We ran r2SCAN-D4//ωB97X-D3(BJ) on the gas-phase dissociation nPrOH → CH2CH2OH + CH3 (parent molecule: 1-propanol) (remark: not checked against measurements) and found that its dissociation energy at 0 K is 3.41 eV.
We ran RPBE//rev-vdW-DF2 on SiFN(CH3)2 on Si-terminated CoSi2(111) (remark: the same calculation in rev-vdW-DF2 missed its lab check) and found that its formation energy referenced to gas-phase CH4, NH3, SiH4, HF and H2 is 0.68 eV.
When HfCl4(ads) → HfCl3(ads) + Cl(ads) on HfSi(210) (Si termination, b < c < a setting) is calculated with optB88-vdW//rev-vdW-DF2 (remark: the same calculation in rev-vdW-DF2 missed its lab check), the barrier height from the adsorbed reactant to the transition state is 0.38 eV and the transition-state energy relative to the gas-phase reactant is -2.33 eV.
We ran r2SCAN+rVV10 on a Si atom (in C3H9Si; bonded to 3 C, and to Si of the surface) of the adsorbed product of the step SiMe3Cl → SiMe3* + Cl* on clean (100) surface of silicon with p(2×2) ordering of buckled dimers (surface concentration Γ = 0.85 nm⁻²) (remark: the product may have lower forms) and found that its shortest Si–C bond length is 1.87 Å, its largest bond length d(Si–C) is 1.88 Å, its Si–Si_surf bond length is 2.35 Å and its z − z(top heavy atom of the adsorbate-free surface) is 1.9 Å.
We ran RPBE//rev-vdW-DF2 on CH2CNH adsorbed on Si-terminated TaSi2(10-12) (remark: the same calculation in rev-vdW-DF2 missed its lab check) and found that its adsorption energy ΔE_ads (exothermic negative) is -1.44 eV and its ΔE_form with CH4, NH3 and H2 gases as the energy reference is 2.99 eV.
We ran HISS on interstitial-type O defect near the boundary of non-crystalline HfO2 on non-crystalline SiO2 (1.8 Å into the amorphous HfO2 from interface 2, bonded to 4 Hf at charge +2, bonded to 2 Hf + 1 Si at charge -2) (remark: one site in one model; a metastable level in HSE06; includes a wider rearrangement of the stack; the defect moves or rebonds away from this site; not converged with the cell's size; its depth differs with its charge; the same calculation in HSE06 missed its lab check) and found that its ε(-1/-2) − E_VBM, a-HfO2 is 1.38 eV.
When ZrP2 (Pnma) (r2SCAN-optimized geometry with lattice parameters b < a < c) is calculated with hybrid DFT (HSE06), the Sharvin conductance per unit area through the (001) plane is 0.0797 ×10¹⁵ S/m², the Sharvin conductance per unit area through the (100) plane is 0.166 ×10¹⁵ S/m², the Sharvin conductance per unit area through the (010) plane is 0.130 ×10¹⁵ S/m², the Sharvin conductance per unit area through the (110) plane is 0.144 ×10¹⁵ S/m², the Sharvin conductance per unit area through the (101) plane is 0.145 ×10¹⁵ S/m² and the Sharvin conductance per unit area through the (011) plane is 0.128 ×10¹⁵ S/m².
When interstitial Cu in monoclinic HfO2 (P21/c) (in its lowest form at each charge) is calculated with DFT (r2SCAN) (remark: not checked against measurements), the charge-state transition level (+/2+) referenced to the VBM is 1.69 eV, the dε(+2/+1)/dP, referenced to the VBM is -5 meV/GPa and the pressure coefficient of the energy separation from the (+2/+1) level up to the CBM is 11 meV/GPa.
We ran LC-ωPBE-D3(BJ)/SMD//B3LYP-D4 on Si–H bond oxidation in SiHF2-H by aqueous peracetic acid (PAA) (with 3 extra water molecules treated explicitly, 1 mol L⁻¹ etchant, oxidation via a multistep mechanism) (remark: this method missed its lab check; the change with temperature is unreliable) and found that its decadic logarithm of the Eyring–Polanyi rate per bond in s⁻¹ at 80 °C with etchant at 1 mol dm⁻³ is -2.8.
When an In atom (with a share of the trapped electrons; neighbours O at 2.07, 2.22, 2.23 and 2.27 Å; nearest metal Zn at 2.80 Å; 3.29 Å from the defect) at interstitial H (charge -1; as a hydroxyl; nearest metals In at 2.6 Å, In at 2.7 Å, In at 2.7 Å, Zn at 2.9 Å and Zn at 3.1 Å) in amorphous indium-zinc oxide (1:1 In:Zn) is calculated with DFT (r2SCAN) (remark: such values missed their lab check, which had only other elements; a learned potential made the glass; metals trap two of the electrons, and in HSE06 such forms are almost never as stable as charge +1; includes a lasting rearrangement of the glass), the quadrupole coupling constant C_Q of ¹¹⁵In is -125 MHz and the η (EFG) is 0.37.
We ran optB88-vdW//rev-vdW-DF2 on the reaction Al(CH3CH(CH2)CH3)(acac)* → Al(CH3CH(CH2)CH3)* + acac* on Al-terminated θ-CuAl2(001) (acac: acetylacetonate) (remark: this method puts whole depositions too far uphill; the surface itself rearranges) and found that its ΔE_r (each adsorbed species calculated separately) is 0.62 eV.
When Au (Fm-3m) (fully relaxed (111)[-1-12] shear deformation) is calculated with DFT (r2SCAN) (remark: this method missed its lab check; in r2SCAN an instability sets in before the peak), the ideal shear strength (first maximum of the true stress) is 1.70 GPa and the theoretical shear strength normalised by the shear modulus is 0.137.